Formula; Symmetry; Functional; Remark; Result; lab value
Sb2Te3 monolayer contacted by Ti(11-20); -; r2SCAN+rVV10; the sheet didn't stay whole; "Wad (unrelaxed) 4.80 J m-2; interfacial spacing 1.46 Å; contact work function 3.30 eV; change in E_vac after adding the 2D layer 1.23 eV"; -
Ti8Ga4N; P4/mmm; DFT-r2SCAN; -; calculated bandgap energy 0.00 eV; -
Zn4TeS3; I-42m; DFT-r2SCAN; -; B0 69 GPa; -
SiO2(110) [I-42d]/cubic ZnS(110) heterostructure; -; r2SCAN+rVV10 with HSE06 band edges; -; "VBO (SiO2 relative to ZnS) -2.78 eV; CBO (SiO2 relative to ZnS) 1.64 eV"; the interface of SiO2 with ZnS: valence band offset 2.8 eV (ZnS's edge is the higher, (111) face)